{"formula": "La4Ce3TbN8", "sg": "R-3m", "xc": "r2SCAN", "site moments without the 4f moments of Tb (Ce) [μB]": 0.45}